Calculated properties

formula; space group; theory; result
ordered Sn₀.₃₇₅Ge₀.₂₅Si₀.₃₇₅; Cm; r2SCAN meta-GGA; "mean separation ⟨d⟩ between germanium and its 4 closest neighbors 2.536 Å; mean separation ⟨d⟩ between tin and its 4 closest neighbors 2.604 Å"
F7 K1 Sc2; Cmmm; DFT (PBEsol); ε(0) 10.2
Cu1 Pt1; Pm3̄m; WC; "electronic DOS in a window of about ±0.2 eV centered on the Fermi energy 1.264 states/eV per atom; average band velocity magnitude at E_F 2.958 10⁵ m/s"
Ni1 O6 Ru1 Sr1; P312; LDA+U; "electronic DOS in a window of about ±0.2 eV centered on the Fermi energy 0.521 states/eV per atom; spin polarization around the Fermi energy 61.26 %; largest local magnetic moment (spin contribution) 1.043 μ_B"